compound, symmetry, case, theory, remark, result
adsorbate-free Pt (111) facet, -, "surface Pt atom (bonded to 9 Pt, and to In of the adsorbate; level with the adsorbate-free surface's top heavy atom; one of 3 alike) beside the adsorbed product of the step InMe3 → InMe2* + Me*, adsorbed at an areal density of 0.94/nm²", r2SCAN on r2SCAN+rVV10 geometries, the program warned about the relaxation's electronic state; the product may have lower forms, Q_Bader of Pt (ground state) -0.14 e; q_Bader(Pt) with the core hole (hole charge included) -0.07 e
zirconium nitride (ZrN), "Fm-3m, cubic", "additional atom of platinum, having replaced one N by kick-out, that N pushed off its site", r²SCAN, -, Pt Bader charge -1.44 e; μ(Pt) 0 μB; relaxation volume ΔV_rel 27.7 Å^3; shortest platinum-nitrogen distance 2.02 Å; shortest platinum-zirconium distance 2.45 Å
molybdenum mononitride (MoN), "Pnma, orthorhombic", "Pt_i diffusion, setting with b shortest and a longest", r²SCAN, -, Bader charge on Pt at the saddle point -0.15 e; Pt magnetic moment at the saddle point 0 μB; V_rel (saddle point) 26.3 Å^3; nearest platinum-nitrogen distance at the transition state 1.86 Å; nearest platinum-molybdenum distance at the transition state 2.27 Å
"single Pt adatom on suspended single-layer 1H-MoS2 containing one S vacancy in its upper face, at 4% biaxial tension", -, "as adsorbed, bottom-side approach", r2SCAN+rVV10, -, q_Bader(Pt) 0.09 e; Pt magnetic moment (Hirshfeld) 0.00 μB; total spin moment of the cell 0.0 μB; r_min(Pt–S) 2.27 Å; r_min(Pt–Mo) 2.62 Å
Pt interstitial in a-Ru50Ti50, -, "optimized from starting points in the largest free-volume pockets, avg. over sites", r²SCAN, a learned potential made the glass, Bader charge of Pt at its equilibrium site -1.45 e; volume of the Bader basin of Pt at its resting site 21.0 Å^3; magnetic moment of Pt at rest (not at a saddle point) 0 μB; separation of the platinum atom from its closest neighbor in the relaxed state 2.49 Å
Pt at an Ti site in a-TiB2, -, site-averaged, r²SCAN, a learned potential made the glass, q_Bader(Pt) -0.70 e; Bader volume of Pt 18.2 Å^3; Pt magmom 0 μB; nearest-neighbour distance from Pt 2.19 Å
cobalt (Co), "P63/mmc, hexagonal", "brittle cleavage along a (0001) sheet of Pt solutes occupying Co lattice sites, Γ_Pt = 4.78 nm⁻² (1 per 4 primitive 2D cells), cell charge q = 0, cleavage between atomic planes spaced by 1.98 Å, pre-cleavage state with Pt in the host", PBEsol, -, Pt Bader charge -0.76 e; shortest platinum-cobalt distance 2.457 Å; μ(Pt) 0.38 μB; elongation along the sheet normal 0.13 Å
niobium monocarbide (NbC), "Fm-3m, cubic", "Pt diffusion via vacancies, Nb-site substitutional–vacancy pair, vacancy also on the Nb site", r²SCAN, -, Bader charge on Pt at the saddle point -0.01 e; Pt magnetic moment at the saddle point 0 μB; V_rel (saddle point) 4.2 Å^3; nearest platinum-carbon distance at the transition state 2.04 Å
molybdenum phosphide (MoP), "P-6m2, hexagonal", Pt_i diffusion, r²SCAN, -, "QTAIM charge of Pt in the ground-state configuration -1.24 e; m_Pt, lowest-energy state 0 μB; defect-induced volume change upon relaxation, lowest-energy state 23.6 Å^3; closest Pt-P contact in the lowest-energy structure 2.16 Å; closest Pt-Mo contact in the lowest-energy structure 2.63 Å"